Calculations on Hf2CSe2 (space group I4/mmm, No. 139) with PBE+D3(BJ) yield a formation energy from the elements of -0.75 eV atom⁻¹.